1. W5Ge3 (I4/mcm, #140): PET-OMAD-S (machine-learned potential) energy of formation 0.14 eV/atom
2. GeSnS2Se2, two-dimensional crystal: MACE-MPA-0 (machine-learned potential) energy of formation -0.24 eV/atom